Simulation summary

Compound, Symmetry, Case, Method, Remark, Result
c-Si, -, "Sb–Cl complex (Sb(Si)–Cl(i)), charge 0, C1 symmetry, atom: the defect's Cl, with 1 Si and 1 Sb as neighbours", r²SCAN, may depend on the cell's size and k-points, "single-atom (Einstein) wavenumber (stiffest axis, with all other atoms held) 391 cm-1; single-atom (Einstein) wavenumber (middle axis, with all other atoms held) 152 cm-1; single-atom (Einstein) wavenumber (softest axis, with all other atoms held) 63 cm-1"
beta-Si3N4, P63/m, "interstitial N, charge -1, C1 symmetry, atom: the defect's N, with 1 N and 2 Si as neighbours", r²SCAN, "the structure may be metastable in r2SCAN; the defect has a further local mode, which wasn't calculated", "single-atom (Einstein) wavenumber (stiffest axis, with all other atoms held) 856 cm-1; single-atom (Einstein) wavenumber (middle axis, with all other atoms held) 656 cm-1; single-atom (Einstein) wavenumber (softest axis, with all other atoms held) 489 cm-1"
alpha-quartz O2Si, P3_221, "Al–Na complex (Al(Si)–Na(i)), charge 0, C1 symmetry, atom: the defect's Al, with 4 O as neighbours", RPBE at r2SCAN's lattice, -, "single-atom (Einstein) wavenumber (stiffest axis, with all other atoms held) 609 cm-1"
4H-CSi, -, "B–C complex (B(Si)–C(i)), 4H polytype, charge +1, Cs symmetry, atom: the defect's B, with 3 C as neighbours", r²SCAN, -, "single-atom (Einstein) wavenumber (stiffest axis, with all other atoms held) 1069 cm-1; single-atom (Einstein) wavenumber (middle axis, with all other atoms held) 823 cm-1; single-atom (Einstein) wavenumber (softest axis, with all other atoms held) 564 cm-1"
bixbyite In2O3, Ia-3, "Ga–H complex (Ga(In)–H(i)), charge +1, C1 symmetry, atom: the defect's H, with 1 O as neighbours", r²SCAN, -, "single-atom (Einstein) wavenumber (stiffest axis, with all other atoms held) 3277 cm-1; single-atom (Einstein) wavenumber (middle axis, with all other atoms held) 1002 cm-1; single-atom (Einstein) wavenumber (softest axis, with all other atoms held) 886 cm-1"
baddeleyite-type HfO2, -, "N–Sr complex (N(O)–Sr(Hf)), charge +3, at a 3-fold site of O, C1 symmetry, atom: the defect's N, with 2 O, 2 Hf and 1 Sr as neighbours", r²SCAN, -, "single-atom (Einstein) wavenumber (stiffest axis, with all other atoms held) 1062 cm-1; single-atom (Einstein) wavenumber (middle axis, with all other atoms held) 930 cm-1; single-atom (Einstein) wavenumber (softest axis, with all other atoms held) 431 cm-1"
hexagonal GaN, -, "vacancy–F complex (V(Ga)–F(i)), charge -2, Cs symmetry, atom: the defect's F, with 1 N as neighbours", r²SCAN, -, "single-atom (Einstein) wavenumber (stiffest axis, with all other atoms held) 626 cm-1; single-atom (Einstein) wavenumber (middle axis, with all other atoms held) 158 cm-1; single-atom (Einstein) wavenumber (softest axis, with all other atoms held) 148 cm-1"
h-BN, P6_3/mmc, "substitutional C impurity at the B site (C(B)), at the measured lattice, charge +1, D3h symmetry, atom: the defect's C, with 3 N as neighbours", HSE06, -, "single-atom (Einstein) wavenumber (stiffest axis, with all other atoms held) 1221 cm-1"
cubic O3Y2, -, "Al–Si complex (Al(Y)–Si(Y)), charge -1, C1 symmetry, atom: the defect's Al, with 4 O as neighbours", r²SCAN, the structure may be metastable in r2SCAN, "single-atom (Einstein) wavenumber (stiffest axis, with all other atoms held) 487 cm-1; single-atom (Einstein) wavenumber (middle axis, with all other atoms held) 445 cm-1; single-atom (Einstein) wavenumber (softest axis, with all other atoms held) 410 cm-1"
N2OSi2, Cmc2_1, "H–H complex (H(i)–H(i)), charge 0, Cs symmetry, atom: the other of the defect's two H, with 1 H as neighbours", r²SCAN, -, "single-atom (Einstein) wavenumber (stiffest axis, with all other atoms held) 3183 cm-1; single-atom (Einstein) wavenumber (middle axis, with all other atoms held) 523 cm-1; single-atom (Einstein) wavenumber (softest axis, with all other atoms held) 515 cm-1"
GaInO4Zn, P2/m, "H–O complex (H(i)–O(i)), Ga and Zn ordered in rows, charge -1, C1 but nearly Cs symmetry, atom: the defect's H, with 1 O as neighbours", r²SCAN, "the defect has a further local mode, which wasn't calculated", "single-atom (Einstein) wavenumber (stiffest axis, with all other atoms held) 3689 cm-1; single-atom (Einstein) wavenumber (middle axis, with all other atoms held) 796 cm-1; single-atom (Einstein) wavenumber (softest axis, with all other atoms held) 653 cm-1"
zinc-blende GaAs, F-43m, "Si on As's site, charge -1, Td symmetry, atom: the defect's Si, with 4 Ga as neighbours", r²SCAN, -, "single-atom (Einstein) wavenumber (stiffest axis, with all other atoms held) 356 cm-1; single-atom (Einstein) wavenumber (middle axis, with all other atoms held) 356 cm-1; single-atom (Einstein) wavenumber (softest axis, with all other atoms held) 355 cm-1"
HfO4Zr, Pc, "vacancy–H complex (V(O)–H(i)), polar orthorhombic phase, Hf and Zr in alternate (001) planes, charge -2, at a 3-fold site of O, C1 symmetry, atom: the defect's H, with 2 Zr, 1 Hf and 2 O as neighbours", r²SCAN, -, "single-atom (Einstein) wavenumber (stiffest axis, with all other atoms held) 1580 cm-1; single-atom (Einstein) wavenumber (middle axis, with all other atoms held) 1155 cm-1; single-atom (Einstein) wavenumber (softest axis, with all other atoms held) 752 cm-1"
monoclinic O2Zr, P2_1/c, "C–H complex (C(O)–H(i)), charge +1, at a 3-fold site of O, C1 symmetry, atom: the defect's C, with 1 H, 1 O and 3 Zr as neighbours", r²SCAN, -, "single-atom (Einstein) wavenumber (stiffest axis, with all other atoms held) 968 cm-1; single-atom (Einstein) wavenumber (middle axis, with all other atoms held) 750 cm-1; single-atom (Einstein) wavenumber (softest axis, with all other atoms held) 492 cm-1"
C, Fd-3m, "H interstitial defect (H(i)), charge 0, D3d symmetry, atom: the defect's H, with 2 C as neighbours", r²SCAN, -, "single-atom (Einstein) wavenumber (stiffest axis, with all other atoms held) 2654 cm-1; single-atom (Einstein) wavenumber (middle axis, with all other atoms held) 1050 cm-1; single-atom (Einstein) wavenumber (softest axis, with all other atoms held) 1046 cm-1"
beta-Ga2O3, C2/m, "C on O's site next to Ti on Ga's site, charge +1, at a 3-fold site of O and a 6-fold site of Ga, Cs symmetry, atom: the defect's C, with 1 O, 2 Ga and 1 Ti as neighbours", r²SCAN, -, "single-atom (Einstein) wavenumber (stiffest axis, with all other atoms held) 741 cm-1; single-atom (Einstein) wavenumber (middle axis, with all other atoms held) 706 cm-1; single-atom (Einstein) wavenumber (softest axis, with all other atoms held) 633 cm-1"
HfSiO4, I41/amd, "N on O's site, charge 0, Cs symmetry, atom: the defect's N, with 1 Si and 2 Hf as neighbours", r²SCAN, -, "single-atom (Einstein) wavenumber (stiffest axis, with all other atoms held) 896 cm-1; single-atom (Einstein) wavenumber (middle axis, with all other atoms held) 489 cm-1; single-atom (Einstein) wavenumber (softest axis, with all other atoms held) 352 cm-1"
molybdenite (MoS2), P6_3/mmc, "O–H complex (O(S)–H(i)), 2H polytype, at the measured lattice, charge +1, C3v symmetry, atom: the defect's O, with 1 H and 3 Mo as neighbours", r²SCAN, -, "single-atom (Einstein) wavenumber (stiffest axis, with all other atoms held) 994 cm-1; single-atom (Einstein) wavenumber (middle axis, with all other atoms held) 463 cm-1; single-atom (Einstein) wavenumber (softest axis, with all other atoms held) 460 cm-1"
corundum (Al2O3), -, "C–vacancy complex (C(Al)–V(Al)), charge -2, C3 symmetry, atom: the defect's C, with 3 O as neighbours", r²SCAN, -, "single-atom (Einstein) wavenumber (stiffest axis, with all other atoms held) 1290 cm-1; single-atom (Einstein) wavenumber (middle axis, with all other atoms held) 1287 cm-1; single-atom (Einstein) wavenumber (softest axis, with all other atoms held) 693 cm-1"
wurtzite OZn, P6_3mc, "F–vacancy complex (F(O)–V(O)), charge +1, Cs symmetry, atom: the defect's F, with 4 Zn as neighbours", RPBE at r2SCAN's lattice, -, "single-atom (Einstein) wavenumber (stiffest axis, with all other atoms held) 268 cm-1"